DFT results

HSE06 on r²SCAN geometries gives substitutional W on the Si site at the C core of the vacancy Frank partial in SiC (space group P63mc) (4H polytype, Burgers vector 1/4[0001], line along ⟨11-20⟩, fault plane (0001), lowest core structure found, one defect per 12.3 Å of line) (remark: the same calculation in r2SCAN missed its lab check in Si) a dislocation binding energy for a Fermi level 0.74 eV above the valence band maximum, positive if attractive of 1.85 eV and a dislocation binding energy for a Fermi level 2.27 eV above the valence band maximum, positive if attractive of 2.46 eV.